## Mo3B2S9 [P-62m, #189]
r²SCAN+rVV10 results
energy of formation: -0.78 eV per atom

## LaBiO4 [C2/c, #15]
r2SCAN results
energy of formation: -2.13 eV per atom

## perovskite mercury titanate [R-3c, #167]
r²SCAN+U results
energy of formation: -2.10 eV per atom

## ZnIr2S4 [Fd-3m, #227]
r2SCAN results
energy of formation: -0.64 eV per atom

## CdP2H [C2/c, #15]
r2SCAN results
energy of formation: -0.10 eV per atom

## BaLa10Ru7Rh3Si8O [Amm2, #38]
r2SCAN results
energy of formation: -0.96 eV per atom

## CoPt [P63/mmc, #194]
r2SCAN results
energy of formation: -0.09 eV per atom
experiment: CoPt (P4/mmm): formation enthalpy = -26.8 kJ/mol (ordered)

## Li5CoN3 [C2221, #20]
r2SCAN results
energy of formation: -0.41 eV per atom

## SrCaO2 [P4/mmm, #123]
r2SCAN results
energy of formation: -3.04 eV per atom

## La3NTe3 [C2/m, #12]
r²SCAN+rVV10 results
energy of formation: -1.88 eV per atom

## Rh7PdZn6Te [P3m1, #156]
r2SCAN results
energy of formation: -0.36 eV per atom

## Ho7FeI12 [R-3, #148]
r²SCAN+rVV10 results
energy of formation: -1.35 eV per atom

## YBi14MoAs8S12 [Cm, #8]
r²SCAN+rVV10 results
energy of formation: -0.31 eV per atom

## NaSr4SnSe2S2 [Pmmn, #59]
r2SCAN results
energy of formation: -1.95 eV per atom

## lithium metavanadate (LiVO3) [Pca21, #29]
r²SCAN+U results
energy of formation: -2.41 eV per atom

## Cd6SnO8 [Fm-3m, #225]
HSE06 results
energy of formation: -1.18 eV per atom